With DFT (r2SCAN), we obtain for Hf3Mn2Pd (space group P4/mmm) (+1% biaxial strain in the (110) plane) a lattice parameter a of 3.191 Å, a c-axis length of 9.695 Å, a density of 12.64 g/cm3, an average nearest-neighbor distance of 2.707 Å, a minimum first-shell distance around Hf of 2.652 Å and a maximum first-shell bond length around hafnium of 3.191 Å.

Calculations on magnesium tin mercury selenide (MgSn2HgSe4) (space group Cmmm) with DFT (r2SCAN) yield a computed bandgap of 0.00 eV.

Calculations on copper gallium antimonide (Cu6GaSb) (space group Pmm2) (5 GPa) with SevenNet-0 (machine-learned potential) yield a mean atomic volume of 13.2 Å³/atom.

With WC, we obtain for MgAu2Ga intermetallic (space group Fm-3m) a DOS within ~0.2 eV of EF of 0.281 states/eV per atom, a Fermi-surface average of vF of 11.08 10⁵ m/s, an elastic modulus C11 of 107.0 GPa and an elastic modulus C12 of 101.8 GPa.